{"formula": "a-Ga2O3", "case": "O atom (neighbours Ga at 1.85 Å (which has 4 O), Ga at 1.88 Å (5 O), Ga at 2.01 Å (5 O)), defect-free, melt-quenched sample 8, broadened by 1 eV, energy scale aligned to the experimental peak of ZnO", "xc": "LAK with a full core hole on r2SCAN geometries", "remark": "such values missed their lab check; a learned potential made the glass", "O K-edge absorption onset at a cross section of 0.25 Mb [eV]": 533.11, "O K-edge XAS centroid (528–548 eV) [eV]": 538.51, "photon energy of the 1st of 4 absorption maxima at the oxygen K edge [eV]": 534.9, "energy of the 2nd of 4 maxima in the oxygen K-edge X-ray absorption spectrum [eV]": 538.1, "photon energy at the 3rd of 4 O K-edge absorption maxima [eV]": 539.8, "oxygen K-edge absorption peak energy (4th of 4 peaks) [eV]": 545.2}
{"formula": "amorphous indium-gallium oxide (1:5 In:Ga)", "case": "O atom (neighbours Ga at 1.88 Å (which has 5 O), Ga at 1.91 Å (5 O), In at 2.14 Å (4 O)), defect-free, melt-quenched sample 7, broadened by 1 eV, energy scale aligned to the experimental peak of ZnO", "xc": "r2SCAN with half a core hole", "remark": "such values missed their lab check; a learned potential made the glass", "O K-edge absorption onset at a cross section of 0.25 Mb [eV]": 532.33, "O K-edge XAS centroid (528–548 eV) [eV]": 538.98, "photon energy of the 1st of 3 absorption maxima at the oxygen K edge [eV]": 535.7, "energy of the 2nd of 3 maxima in the oxygen K-edge X-ray absorption spectrum [eV]": 540.9, "photon energy at the 3rd of 3 O K-edge absorption maxima [eV]": 545.3}
{"formula": "amorphous In-Ga-Zn oxide (In:Ga:Zn = 1:3:6)", "case": "O atom (of a hydroxyl; neighbours Zn at 1.99 Å (which has 4 O), Zn at 2.01 Å (4 O), Zn at 2.04 Å (4 O); H at 0.971 Å; 0.97 Å from the defect) at interstitial H (charge +1; as a hydroxyl; nearest metals Zn at 2.5 Å, Zn at 2.5 Å, Zn at 2.6 Å, Ga at 3.1 Å and In at 3.6 Å), 1 eV broadening, energy scale calibrated to ZnO's measured peak", "xc": "r2SCAN with half a core hole", "remark": "such values missed their lab check; a learned potential made the glass; includes a lasting rearrangement of the glass", "O K-edge absorption onset at a cross section of 0.25 Mb [eV]": 534.18, "O K-edge XAS centroid (528–548 eV) [eV]": 540.42, "O K-edge NEXAFS peak energy (sole peak) [eV]": 538.3}
{"formula": "amorphous indium gallium zinc oxide with an atomic ratio of In:Ga:Zn = 3:2:1", "case": "O atom (of a hydroxyl; neighbours Ga at 1.88 Å (which has 4 O), Zn at 2.07 Å (5 O); H at 0.969 Å; 0.97 Å from the defect) at interstitial H (charge +1; as a hydroxyl; nearest metals Ga at 2.4 Å, Zn at 2.5 Å, Ga at 2.8 Å, Zn at 2.9 Å and Ga at 3.1 Å), broadened by 1 eV, energy scale aligned to the experimental peak of ZnO", "xc": "LAK with a full core hole on r2SCAN geometries", "remark": "such values missed their lab check; a learned potential made the glass", "O K-edge absorption onset at a cross section of 0.25 Mb [eV]": 533.79, "O K-edge XAS centroid (528–548 eV) [eV]": 539.17, "O K-edge NEXAFS peak energy (sole peak) [eV]": 535.9}
{"formula": "amorphous InGaZnO4 of low density (5.24 g/cm³)", "case": "hydroxyl's O at interstitial H (charge +1)", "xc": "r2SCAN with a full core hole", "remark": "such values missed their lab check; a learned potential made the glass; some sites aren't minima in HSE06; some sites include a lasting rearrangement of the glass", "36-site average of the O K-shell photoabsorption threshold E_th (0.25 Mb crossing, 1 eV smearing, calibrated to the experimental ZnO peak position) [eV]": 533.50, "onset energy E_onset of the O K absorption edge at 0.25 Mb (smallest of 36 site values, 1 eV broadening, calibrated against the measured ZnO peak) [eV]": 532.68, "upper end of the range of oxygen K-edge onsets across 36 sites (defined at 0.25 Mb, 1 eV spectral broadening, energy axis calibrated with the measured ZnO peak) [eV]": 534.43, "standard deviation (1σ) of the O K-edge absorption onset over 36 sites [eV]": 0.42, "⟨E_onset⟩ of O K-edge XAS over the 5 sites bound to 1 Ga and 1 Zn (σ = 0.25 Mb, 1 eV smearing, energy scale set by the measured ZnO peak) [eV]": 533.85, "O K-edge onset for O bonded to 2 In (σ = 0.25 Mb, 1 eV broadening, calibrated to expt. ZnO peak, avg. of 4 sites) [eV]": 532.94}
{"formula": "amorphous In-Ga-Zn oxide (In:Ga:Zn = 1:1:2)", "case": "O atom (neighbours Ga at 1.86 Å (which has 4 O), Zn at 2.07 Å (4 O), Zn at 2.19 Å (4 O), In at 2.20 Å (5 O); 2.89 Å from the defect) at an O vacancy (charge 0; the missing O was bonded to 1 In, 1 Ga and 2 Zn; nearest metals Zn at 1.8 Å, In at 1.9 Å, Zn at 1.9 Å, Ga at 2.5 Å and Zn at 3.4 Å), 1 eV broadening, energy scale calibrated to ZnO's measured peak", "xc": "LAK with a full core hole on r2SCAN geometries", "remark": "such values missed their lab check; a learned potential made the glass", "O K-edge absorption onset at a cross section of 0.25 Mb [eV]": 532.30, "O K-edge XAS centroid (528–548 eV) [eV]": 537.89, "photon energy of the 1st of 2 absorption maxima at the oxygen K edge [eV]": 533.7, "energy of the 2nd of 2 maxima in the oxygen K-edge X-ray absorption spectrum [eV]": 535.6}
{"formula": "amorphous indium gallium zinc oxide with an atomic ratio of In:Ga:Zn = 1:1:4", "case": "O atom (neighbours Zn at 1.95 Å (which has 4 O), In at 2.12 Å (4 O), In at 2.15 Å (4 O), Zn at 2.26 Å (4 O); 2.56 Å from the defect) at an O vacancy (charge 0; the missing O was bonded to 1 In, 1 Ga and 2 Zn; nearest metals Ga at 1.6 Å, Zn at 1.7 Å, In at 2.1 Å, Zn at 2.6 Å and Ga at 3.3 Å), broadened by 1 eV, energy scale aligned to the experimental peak of ZnO", "xc": "r2SCAN with half a core hole", "remark": "such values missed their lab check; a learned potential made the glass", "O K-edge absorption onset at a cross section of 0.25 Mb [eV]": 531.04, "O K-edge XAS centroid (528–548 eV) [eV]": 538.27, "photon energy of the 1st of 3 absorption maxima at the oxygen K edge [eV]": 532.9, "energy of the 2nd of 3 maxima in the oxygen K-edge X-ray absorption spectrum [eV]": 535.6, "photon energy at the 3rd of 3 O K-edge absorption maxima [eV]": 545.6}
{"formula": "amorphous indium-zinc oxide (2:1 In:Zn)", "case": "O atom (neighbours Zn at 2.04 Å (which has 4 O), In at 2.11 Å (5 O), In at 2.18 Å (6 O)), defect-free, melt-quenched sample 4, broadened by 1 eV, energy scale aligned to the experimental peak of ZnO", "xc": "r2SCAN with a full core hole", "remark": "such values missed their lab check; a learned potential made the glass", "O K-edge absorption onset at a cross section of 0.25 Mb [eV]": 530.98, "O K-edge XAS centroid (528–548 eV) [eV]": 538.21, "photon energy of the 1st of 5 absorption maxima at the oxygen K edge [eV]": 533.1, "energy of the 2nd of 5 maxima in the oxygen K-edge X-ray absorption spectrum [eV]": 536.5, "photon energy at the 3rd of 5 O K-edge absorption maxima [eV]": 538.8, "oxygen K-edge absorption peak energy (4th of 5 peaks) [eV]": 542.0}
{"formula": "amorphous gallium-zinc oxide (5:1 Ga:Zn)", "case": "O atom (neighbours Ga at 1.85 Å (which has 4 O), Ga at 1.87 Å (4 O), Ga at 1.91 Å (4 O)), defect-free, melt-quenched sample 4, broadened by 1 eV, energy scale aligned to the experimental peak of ZnO", "xc": "LAK with a full core hole on r2SCAN geometries", "remark": "such values missed their lab check; a learned potential made the glass", "O K-edge absorption onset at a cross section of 0.25 Mb [eV]": 533.16, "O K-edge XAS centroid (528–548 eV) [eV]": 538.90, "photon energy of the 1st of 2 absorption maxima at the oxygen K edge [eV]": 534.7, "energy of the 2nd of 2 maxima in the oxygen K-edge X-ray absorption spectrum [eV]": 547.2}
{"formula": "amorphous In-Zn oxide (In:Zn = 1:1)", "case": "O atom (neighbours Zn at 2.04 Å (which has 5 O), In at 2.11 Å (6 O), In at 2.18 Å (3 O), In at 2.23 Å (6 O); 3.4 Å from the defect) at an O vacancy (charge 0; the missing O was bonded to 2 In and 2 Zn; nearest metals In at 1.4 Å, Zn at 1.7 Å, In at 2.6 Å, Zn at 2.7 Å and Zn at 3.0 Å), 1 eV broadening, energy scale calibrated to ZnO's measured peak", "xc": "r2SCAN with half a core hole", "remark": "such values missed their lab check; a learned potential made the glass; it may ionize in a larger cell", "O K-edge absorption onset at a cross section of 0.25 Mb [eV]": 531.56, "O K-edge XAS centroid (528–548 eV) [eV]": 538.63, "photon energy of the 1st of 2 absorption maxima at the oxygen K edge [eV]": 533.9, "energy of the 2nd of 2 maxima in the oxygen K-edge X-ray absorption spectrum [eV]": 538.9}
{"formula": "amorphous indium-zinc oxide (1:2 In:Zn)", "case": "O atom (neighbours Zn at 2.05 Å (which has 4 O), Zn at 2.07 Å (4 O), Zn at 2.07 Å (5 O), In at 2.16 Å (5 O)), defect-free, melt-quenched sample 6, broadened by 1 eV, energy scale aligned to the experimental peak of ZnO", "xc": "r2SCAN with a full core hole", "remark": "such values missed their lab check; a learned potential made the glass", "O K-edge absorption onset at a cross section of 0.25 Mb [eV]": 531.38, "O K-edge XAS centroid (528–548 eV) [eV]": 538.49, "photon energy of the 1st of 4 absorption maxima at the oxygen K edge [eV]": 533.0, "energy of the 2nd of 4 maxima in the oxygen K-edge X-ray absorption spectrum [eV]": 534.5, "photon energy at the 3rd of 4 O K-edge absorption maxima [eV]": 536.7, "oxygen K-edge absorption peak energy (4th of 4 peaks) [eV]": 543.3}
{"formula": "amorphous indium-gallium oxide (2:1 In:Ga)", "case": "O atom (neighbours Ga at 1.83 Å (which has 4 O), In at 2.12 Å (6 O), In at 2.18 Å (6 O)), defect-free, melt-quenched sample 1, broadened by 1 eV, energy scale aligned to the experimental peak of ZnO", "xc": "r2SCAN with half a core hole", "remark": "such values missed their lab check; a learned potential made the glass", "O K-edge absorption onset at a cross section of 0.25 Mb [eV]": 531.80, "O K-edge XAS centroid (528–548 eV) [eV]": 538.62, "photon energy of the 1st of 3 absorption maxima at the oxygen K edge [eV]": 533.2, "energy of the 2nd of 3 maxima in the oxygen K-edge X-ray absorption spectrum [eV]": 536.9, "photon energy at the 3rd of 3 O K-edge absorption maxima [eV]": 539.3}
{"formula": "amorphous indium gallium zinc oxide with an atomic ratio of In:Ga:Zn = 10:1:1", "case": "O atom (neighbours Zn at 1.86 Å (which has 4 O), In at 2.08 Å (6 O), In at 2.14 Å (4 O); 2.7 Å from the defect) at an O vacancy (charge 0; the missing O was bonded to 2 In, 1 Ga and 1 Zn; nearest metals In at 1.4 Å, Ga at 1.7 Å, In at 2.5 Å, Zn at 2.6 Å and In at 3.5 Å), broadened by 1 eV, energy scale aligned to the experimental peak of ZnO", "xc": "LAK with a full core hole on r2SCAN geometries", "remark": "such values missed their lab check; a learned potential made the glass", "O K-edge absorption onset at a cross section of 0.25 Mb [eV]": 531.37, "O K-edge XAS centroid (528–548 eV) [eV]": 538.43, "photon energy of the 1st of 2 absorption maxima at the oxygen K edge [eV]": 533.0, "energy of the 2nd of 2 maxima in the oxygen K-edge X-ray absorption spectrum [eV]": 535.1}
{"formula": "amorphous gallium-zinc oxide (2:1 Ga:Zn)", "case": "O atom (neighbours Ga at 1.90 Å (which has 4 O), Ga at 1.91 Å (4 O), Ga at 1.93 Å (4 O); 2.78 Å from the defect) at an O vacancy (charge 0; the missing O was bonded to 2 Ga and 1 Zn; nearest metals Ga at 1.7 Å, Zn at 1.7 Å, Ga at 2.4 Å, Ga at 3.2 Å and Ga at 3.5 Å), broadened by 1 eV, energy scale aligned to the experimental peak of ZnO", "xc": "LAK with a full core hole on r2SCAN geometries", "remark": "such values missed their lab check; a learned potential made the glass", "O K-edge absorption onset at a cross section of 0.25 Mb [eV]": 532.82, "O K-edge XAS centroid (528–548 eV) [eV]": 538.40, "O K-edge NEXAFS peak energy (sole peak) [eV]": 534.3}
{"formula": "amorphous Ga-Zn oxide (Ga:Zn = 1:5)", "case": "O atom (neighbours Zn at 1.93 Å (which has 4 O), Zn at 1.95 Å (3 O), Ga at 1.96 Å (4 O), Zn at 1.97 Å (4 O); 2.86 Å from the defect) at an O vacancy (charge +2; the missing O was bonded to 4 Zn; nearest metals Zn at 2.4 Å, Zn at 2.5 Å, Zn at 2.5 Å, Zn at 2.7 Å and Zn at 3.6 Å), 1 eV broadening, energy scale calibrated to ZnO's measured peak", "xc": "r2SCAN with half a core hole", "remark": "such values missed their lab check; a learned potential made the glass", "O K-edge absorption onset at a cross section of 0.25 Mb [eV]": 532.21, "O K-edge XAS centroid (528–548 eV) [eV]": 539.34, "photon energy of the 1st of 4 absorption maxima at the oxygen K edge [eV]": 536.3, "energy of the 2nd of 4 maxima in the oxygen K-edge X-ray absorption spectrum [eV]": 538.2, "photon energy at the 3rd of 4 O K-edge absorption maxima [eV]": 541.7, "oxygen K-edge absorption peak energy (4th of 4 peaks) [eV]": 546.4}
{"formula": "amorphous indium gallium zinc oxide with an atomic ratio of In:Ga:Zn = 2:1:3", "case": "O atom (of a hydroxyl; neighbours In at 2.16 Å (which has 6 O), In at 2.22 Å (5 O), Zn at 2.28 Å (5 O); H at 0.964 Å; 0.96 Å from the defect) at interstitial H (charge +1; as a hydroxyl; nearest metals In at 2.7 Å, In at 2.8 Å, Zn at 2.8 Å, Zn at 2.8 Å and Ga at 3.1 Å), broadened by 1 eV, energy scale aligned to the experimental peak of ZnO", "xc": "r2SCAN with a full core hole", "remark": "such values missed their lab check; a learned potential made the glass; includes a lasting rearrangement of the glass", "O K-edge absorption onset at a cross section of 0.25 Mb [eV]": 533.28, "O K-edge XAS centroid (528–548 eV) [eV]": 539.24, "photon energy of the 1st of 2 absorption maxima at the oxygen K edge [eV]": 534.9, "energy of the 2nd of 2 maxima in the oxygen K-edge X-ray absorption spectrum [eV]": 539.8}
{"formula": "amorphous indium-zinc oxide (1:3 In:Zn)", "case": "O atom (of a hydroxyl; neighbours Zn at 2.04 Å (which has 4 O), Zn at 2.07 Å (4 O), In at 2.31 Å (6 O); H at 1.005 Å; 1.01 Å from the defect) at interstitial H (charge +1; as a hydroxyl; nearest metals Zn at 2.2 Å, Zn at 2.5 Å, In at 2.7 Å, In at 2.8 Å and Zn at 2.8 Å), broadened by 1 eV, energy scale aligned to the experimental peak of ZnO", "xc": "r2SCAN with half a core hole", "remark": "such values missed their lab check; a learned potential made the glass", "O K-edge absorption onset at a cross section of 0.25 Mb [eV]": 533.07, "O K-edge XAS centroid (528–548 eV) [eV]": 539.89, "O K-edge NEXAFS peak energy (sole peak) [eV]": 540.6}
{"formula": "amorphous In-Ga oxide (In:Ga = 1:2)", "case": "O atom (neighbours Ga at 1.85 Å (which has 4 O), In at 2.10 Å (5 O), In at 2.16 Å (5 O)), defect-free, quenched sample 5, 1 eV broadening, energy scale calibrated to ZnO's measured peak", "xc": "r2SCAN with half a core hole", "remark": "such values missed their lab check; a learned potential made the glass", "O K-edge absorption onset at a cross section of 0.25 Mb [eV]": 531.96, "O K-edge XAS centroid (528–548 eV) [eV]": 538.66, "photon energy of the 1st of 4 absorption maxima at the oxygen K edge [eV]": 533.8, "energy of the 2nd of 4 maxima in the oxygen K-edge X-ray absorption spectrum [eV]": 536.1, "photon energy at the 3rd of 4 O K-edge absorption maxima [eV]": 539.0, "oxygen K-edge absorption peak energy (4th of 4 peaks) [eV]": 545.8}
{"formula": "amorphous indium gallium zinc oxide with an atomic ratio of In:Ga:Zn = 2:3:1", "case": "O atom (neighbours Ga at 1.94 Å (which has 6 O), Ga at 1.97 Å (5 O), In at 2.06 Å (5 O); 2.81 Å from the defect) at an O vacancy (charge 0; the missing O was bonded to 2 In and 1 Ga; nearest metals In at 2.2 Å, In at 2.3 Å, Ga at 2.9 Å, In at 3.0 Å and Zn at 3.4 Å), broadened by 1 eV, energy scale aligned to the experimental peak of ZnO", "xc": "r2SCAN with a full core hole", "remark": "such values missed their lab check; a learned potential made the glass; it may ionize in a larger cell", "O K-edge absorption onset at a cross section of 0.25 Mb [eV]": 530.68, "O K-edge XAS centroid (528–548 eV) [eV]": 538.79, "photon energy of the 1st of 3 absorption maxima at the oxygen K edge [eV]": 531.3, "energy of the 2nd of 3 maxima in the oxygen K-edge X-ray absorption spectrum [eV]": 534.8, "photon energy at the 3rd of 3 O K-edge absorption maxima [eV]": 540.5}
{"formula": "amorphous In2O3", "case": "O atom (neighbours In at 2.00 Å (which has 5 O), In at 2.07 Å (5 O), In at 2.12 Å (5 O)), defect-free, quenched sample 5, 1 eV broadening, energy scale calibrated to ZnO's measured peak", "xc": "LAK with a full core hole on r2SCAN geometries", "remark": "such values missed their lab check; a learned potential made the glass", "O K-edge absorption onset at a cross section of 0.25 Mb [eV]": 531.14, "O K-edge XAS centroid (528–548 eV) [eV]": 538.32, "photon energy of the 1st of 4 absorption maxima at the oxygen K edge [eV]": 532.9, "energy of the 2nd of 4 maxima in the oxygen K-edge X-ray absorption spectrum [eV]": 537.0, "photon energy at the 3rd of 4 O K-edge absorption maxima [eV]": 540.1, "oxygen K-edge absorption peak energy (4th of 4 peaks) [eV]": 545.2}
{"formula": "amorphous indium gallium zinc oxide with an atomic ratio of In:Ga:Zn = 1:4:1", "case": "O atom (of a hydroxyl; neighbours Ga at 1.91 Å (which has 4 O), Ga at 1.93 Å (5 O); H at 0.983 Å; 0.98 Å from the defect) at interstitial H (charge +1; as a hydroxyl; nearest metals Ga at 2.4 Å, Ga at 2.4 Å, Ga at 2.8 Å, Zn at 2.9 Å and Ga at 3.0 Å), broadened by 1 eV, energy scale aligned to the experimental peak of ZnO", "xc": "r2SCAN with half a core hole", "remark": "such values missed their lab check; a learned potential made the glass", "O K-edge absorption onset at a cross section of 0.25 Mb [eV]": 534.54, "O K-edge XAS centroid (528–548 eV) [eV]": 540.38, "O K-edge NEXAFS peak energy (sole peak) [eV]": 539.8}
{"formula": "amorphous In-Ga-Zn oxide (In:Ga:Zn = 5:1:3)", "case": "O atom (neighbours Ga at 1.82 Å (which has 4 O), In at 2.07 Å (5 O), In at 2.19 Å (6 O)), defect-free, quenched sample 5, 1 eV broadening, energy scale calibrated to ZnO's measured peak", "xc": "r2SCAN with half a core hole", "remark": "such values missed their lab check; a learned potential made the glass", "O K-edge absorption onset at a cross section of 0.25 Mb [eV]": 531.82, "O K-edge XAS centroid (528–548 eV) [eV]": 539.04, "photon energy of the 1st of 4 absorption maxima at the oxygen K edge [eV]": 534.2, "energy of the 2nd of 4 maxima in the oxygen K-edge X-ray absorption spectrum [eV]": 537.3, "photon energy at the 3rd of 4 O K-edge absorption maxima [eV]": 539.5, "oxygen K-edge absorption peak energy (4th of 4 peaks) [eV]": 543.2}
{"formula": "amorphous In-Ga-Zn oxide (In:Ga:Zn = 4:2:3)", "case": "O atom (neighbours In at 2.07 Å (which has 5 O), In at 2.10 Å (6 O), In at 2.17 Å (6 O)), defect-free, quenched sample 5, 1 eV broadening, energy scale calibrated to ZnO's measured peak", "xc": "r2SCAN with half a core hole", "remark": "such values missed their lab check; a learned potential made the glass", "O K-edge absorption onset at a cross section of 0.25 Mb [eV]": 531.00, "O K-edge XAS centroid (528–548 eV) [eV]": 538.33, "photon energy of the 1st of 2 absorption maxima at the oxygen K edge [eV]": 533.2, "energy of the 2nd of 2 maxima in the oxygen K-edge X-ray absorption spectrum [eV]": 539.1}
{"formula": "amorphous gallium-zinc oxide (1:2 Ga:Zn)", "case": "O atom (neighbours Ga at 1.86 Å (which has 4 O), Zn at 1.88 Å (4 O), Zn at 2.00 Å (4 O)), defect-free, melt-quenched sample 2, broadened by 1 eV, energy scale aligned to the experimental peak of ZnO", "xc": "r2SCAN with half a core hole", "remark": "such values missed their lab check; a learned potential made the glass", "O K-edge absorption onset at a cross section of 0.25 Mb [eV]": 532.35, "O K-edge XAS centroid (528–548 eV) [eV]": 538.90, "photon energy of the 1st of 2 absorption maxima at the oxygen K edge [eV]": 536.5, "energy of the 2nd of 2 maxima in the oxygen K-edge X-ray absorption spectrum [eV]": 543.0}
{"formula": "amorphous indium gallium zinc oxide with an atomic ratio of In:Ga:Zn = 3:1:1", "case": "O atom (neighbours Zn at 1.97 Å (which has 4 O), In at 2.10 Å (5 O), In at 2.20 Å (6 O)), defect-free, melt-quenched sample 5, broadened by 1 eV, energy scale aligned to the experimental peak of ZnO", "xc": "LAK with a full core hole on r2SCAN geometries", "remark": "such values missed their lab check; a learned potential made the glass", "O K-edge absorption onset at a cross section of 0.25 Mb [eV]": 531.41, "O K-edge XAS centroid (528–548 eV) [eV]": 538.00, "photon energy of the 1st of 2 absorption maxima at the oxygen K edge [eV]": 534.1, "energy of the 2nd of 2 maxima in the oxygen K-edge X-ray absorption spectrum [eV]": 538.2}